Calculated properties

With PBEsol, we obtain for the Cu-Ru-Al compound CuRuAl2 [P4/mmm] (2 + 2 superlattice) a density of states within about 0.4 eV of the Fermi energy of 0.403 states/eV per atom.